Calculated properties

Crystal; Space group; Case; Functional; Remark; Result
Zr6CoAl2; P-62m; -; DFT (PBEsol); -; total magnetic moment per atom 0.00 Bohr magnetons per atom
W7Ti; P4/mmm; -; r2SCAN meta-GGA; -; compression modulus 291 GPa
L21 InZrCu2; -; -; r2SCAN meta-GGA; -; "density 8.50 g/cc; E_compound − E_competing phases -27 meV/atom; cohesion energy 4.25 eV atom⁻¹; density of states at the Fermi level 0.32 per eV per atom"
V6Mo5Al; Immm; (101) surface; r2SCAN meta-GGA; -; surface energy per unit area 2.92 J/m^2
AlNb3C2; P63/mmc; j: 0.0, double counting: fixed, bands: r2scan, kelvin: 600; r2SCAN+DMFT at 600 K with J = 0 eV and a fixed double counting; -; magnetic-ion contribution to the states at the poorer edge of the DMFT gap (0 if there is no gap or a wide band sets it) 0.00 %
ZnY2Si3; Imm2; -; r2SCAN meta-GGA; -; "density 4.74 g/cc; E_compound − E_competing phases -9 meV/atom; cohesion energy 4.67 eV atom⁻¹; density of states at the Fermi level 0.18 per eV per atom"
V4O13P2; P1; -; r2SCAN+U; -; formation enthalpy -2.48 eV atom⁻¹
Ta3O7F; Cmmm; -; r2SCAN meta-GGA; -; "density 8.36 g/cc; E_compound − E_competing phases 62 meV/atom; cohesion energy 7.16 eV atom⁻¹"
MnErSi; Pnma; -; r2SCAN meta-GGA; 4f moments left out; "maximum atomic magnetic moment μ_max 3.56 Bohr magnetons; net magnetization 0.00 T; spin polarization ratio at the Fermi energy (absolute value) 0.00 %; energy of the lowest non-ferromagnetic order relative to the ferromagnetic state -129 meV per magnetic atom"
Pd2SrGe2; I4/mmm; -; r2SCAN meta-GGA; -; "shear elastic modulus 35 GPa; Young's modulus 92 GPa"
Cr2B; I4/mcm; (112) surface, no spin; r2SCAN meta-GGA; -; surface energy per unit area 3.79 J/m^2
Fe13Ge2; P-1; -; DFT (PBEsol); -; compression modulus 198 GPa
Ba4SbAsO; I4mm; -; HSE06 hybrid DFT; -; calculated energy gap 1.20 eV
Ti2Si2O7; C2/m; -; r2SCAN meta-GGA; -; "calculated dE_g/d ln V 1.28 eV; hydrostatic pressure coefficient of E_g -7.9 meV per GPa; calculated dE_g^dir/d ln V 1.29 eV; relative increase in magnetic moments upon 1% volume expansion 0.33 %"
Al3GaN4; Pm; -; r2SCAN meta-GGA; -; formation enthalpy -1.38 eV atom⁻¹
Sr2CN2Cl2; C2/m; -; derived from diffusion Monte Carlo on cohesion (with LDA's fixed nodes) and from the RPA on formation and cohesion (on r2SCAN's orbitals); -; RPA underestimation of the cohesive energy 0.22 eV atom⁻¹